DFT results

Within one-shot HSE06 on r2SCAN+rVV10 orbitals and geometries, a Pca2_1 HfO2 (100) slab in vacuum (6 cation layers) (polar axis c, 1×2 cell, bare, doped with 2 Al for Hf and 1 O vacancy per 51 Å² cell, dopants in the middle layers) (remark: not checked against measurements; the doped film is only metastable) is found to have a solution energy E_sol with respect to α-alumina and monoclinic HfO2 of 1.019 eV per Al.
Within transition-state theory on ωB97M-V//r2SCAN+rVV10, the reaction O-H* + Hf(MeCp)2Me(OMe) → O-Hf(MeCp)2Me* + MeOH (Hf(MeCp)2Me(OMe) = methoxo(methyl)bis(methylcyclopentadienyl)hafnium) at a full inhibitor layer of acetylacetone (enol) (bound by Hacac + OH* → C5H7O2* + H2O; 3.3 per nm²), less one molecule per cell, on amorphous HfO2 with 6.7 OH per nm² (1.19 nm² cell, gas at 10 Pa) (remark: not checked against measurements; a spectator ligand has slipped on or left its metal; one patch of a glass that a learned potential made; with estimated vibrations) is found to have a log10(k/s⁻¹) from the adsorbed state at 250 °C of -12.0.